Computed values

Calculations on an ordered monolayer of the thiol C6H6S (R-SH → RS* + ½ H2, R = phenyl) on bare (111)-oriented silver surface (coverage 3.47 molecules nm⁻², 1 per surface cell) with BEEF-vdW on rev-vdW-DF2 geometries (remark: not checked against measurements) yield a work function of the uncoated surface of 4.68 eV. With r2SCAN+rVV10 on rev-vdW-DF2 geometries, we obtain for an ordered monolayer of the carboxylic acid C12H24O3 (R-COOH → RCOO* + ½ H2, R = 11-hydroxyundecyl) on bare Mo(110) (3.58 molecules per nm², 1 per cell) (remark: not checked against measurements) a work function of the uncoated surface of 4.76 eV.